InAlCrF6 in C2 by r2SCAN+U → saturation magnetisation μ_0M_s 0.32 T
Na3ThPu2Se6 in C2/m by r2SCAN+rVV10 → (ρλ)_max (worst transport axis) 430 ×10⁻¹⁶ Ω m², spin polarisation of the current 100 %
GeVO2 in C2/m by r2SCAN+U → mean Bader basin volume V_Bader of Ge 17.3 Å^3, mean Bader basin volume V_Bader of V 7.7 Å^3, mean Bader basin volume V_Bader of O 11.7 Å^3
Mn(OH)Br in P63mc by r2SCAN+U+rVV10 → conduction-band effective mass parallel to the ab plane 0.39 m₀, electron effective mass along [001] 0.33 m₀